{"compound": "silicon adatom on rhodium (100)", "method": "transition-state theory on RPBE with r2SCAN+rVV10's prefactor", "remark": "the same calculation in r2SCAN+rVV10 missed its lab check on barriers", "adatom hop rate per path along the easy diffusion direction at 25 °C [s⁻¹]": 1.2e-08, "adatom hop rate per path along the easy diffusion direction at 100 °C [s⁻¹]": 0.00018, "adatom hop rate per path along the easy diffusion direction at 250 °C [s⁻¹]": 11, "adatom hop rate per path along the easy diffusion direction at 400 °C [s⁻¹]": 4900}
{"compound": "a single Co adatom on Al(111) under 3% of biaxial tension", "method": "transition-state theory on RPBE", "remark": "not checked against measurements; the adatom is metastable, as it's lower once it enters or rearranges the surface; it's partly embedded in the top layer; the prefactor is assumed, and may be tenfold off", "adatom hop rate per path along the easy diffusion direction at 25 °C [s⁻¹]": 23000, "adatom hop rate per path along the easy diffusion direction at 100 °C [s⁻¹]": 1.4e+06, "adatom hop rate per path along the easy diffusion direction at 250 °C [s⁻¹]": 1.7e+08, "adatom hop rate per path along the easy diffusion direction at 400 °C [s⁻¹]": 2.6e+09}
{"compound": "single Ti atom adsorbed on Ru(0001) at a biaxial strain of −3%", "method": "transition-state theory on RPBE with r2SCAN+rVV10's prefactor", "remark": "not checked against measurements", "adatom hop rate per path along the easy diffusion direction at 25 °C [s⁻¹]": 8.2e+06, "adatom hop rate per path along the easy diffusion direction at 100 °C [s⁻¹]": 1.1e+08, "adatom hop rate per path along the easy diffusion direction at 250 °C [s⁻¹]": 2.1e+09, "adatom hop rate per path along the easy diffusion direction at 400 °C [s⁻¹]": 1.1e+10}
{"compound": "tin adatom on iridium (100)", "method": "transition-state theory on RPBE with r2SCAN+rVV10's prefactor", "remark": "the same calculation in r2SCAN+rVV10 missed its lab check on barriers", "adatom hop rate per path along the easy diffusion direction at 25 °C [s⁻¹]": 100, "adatom hop rate per path along the easy diffusion direction at 100 °C [s⁻¹]": 13000, "adatom hop rate per path along the easy diffusion direction at 250 °C [s⁻¹]": 3.1e+06, "adatom hop rate per path along the easy diffusion direction at 400 °C [s⁻¹]": 6.4e+07}
{"compound": "nickel adatom on tantalum (100)", "method": "transition-state theory on PBEsol with r2SCAN+rVV10's prefactor", "remark": "the same calculation in r2SCAN+rVV10 missed its lab check on barriers", "adatom hop rate per path along the easy diffusion direction at 25 °C [s⁻¹]": 1.6e-10, "adatom hop rate per path along the easy diffusion direction at 100 °C [s⁻¹]": 4.9e-06, "adatom hop rate per path along the easy diffusion direction at 250 °C [s⁻¹]": 0.64, "adatom hop rate per path along the easy diffusion direction at 400 °C [s⁻¹]": 440}
{"compound": "a single Mo adatom on Au(111) under 1.5% of biaxial tension", "method": "transition-state theory on RPBE with r2SCAN+rVV10's prefactor", "remark": "not checked against measurements; only a scale, as the barrier is under 3 kT", "adatom hop rate per path along the easy diffusion direction at 25 °C [s⁻¹]": 2.7e+11, "adatom hop rate per path along the easy diffusion direction at 100 °C [s⁻¹]": 4.1e+11, "adatom hop rate per path along the easy diffusion direction at 250 °C [s⁻¹]": 6.3e+11, "adatom hop rate per path along the easy diffusion direction at 400 °C [s⁻¹]": 8.1e+11}
{"compound": "gallium adatom on copper (100)", "method": "transition-state theory on PBEsol with r2SCAN+rVV10's prefactor", "remark": "the same calculation in r2SCAN+rVV10 missed its lab check on barriers", "adatom hop rate per path along the easy diffusion direction at 25 °C [s⁻¹]": 92000, "adatom hop rate per path along the easy diffusion direction at 100 °C [s⁻¹]": 3.2e+06, "adatom hop rate per path along the easy diffusion direction at 250 °C [s⁻¹]": 1.8e+08, "adatom hop rate per path along the easy diffusion direction at 400 °C [s⁻¹]": 1.7e+09}
{"compound": "lone germanium adatom on a hexagonal BN monolayer", "method": "transition-state theory on r2SCAN+rVV10", "remark": "this method missed its lab check on barriers", "adatom hop rate per path along the easy diffusion direction at 25 °C [s⁻¹]": 9.4e+06, "adatom hop rate per path along the easy diffusion direction at 100 °C [s⁻¹]": 1.4e+08, "adatom hop rate per path along the easy diffusion direction at 250 °C [s⁻¹]": 2.9e+09, "adatom hop rate per path along the easy diffusion direction at 400 °C [s⁻¹]": 1.5e+10}
{"compound": "aluminum adatom on molybdenum (100)", "method": "transition-state theory on RPBE with PBEsol's prefactor", "remark": "the same calculation in r2SCAN+rVV10 missed its lab check on barriers", "adatom hop rate per path along the easy diffusion direction at 250 °C [s⁻¹]": 10}